the gas-phase addition W((CH3)3CN)2(N(CH3)2)2 + HCl → W((CH3)3CNH)((CH3)3CN)(N(CH3)2)2Cl by PBE0-D3(BJ)//ωB97X-D3(BJ) (remark: not checked against measurements) -> reaction enthalpy at 298 K -95.0 kJ/mol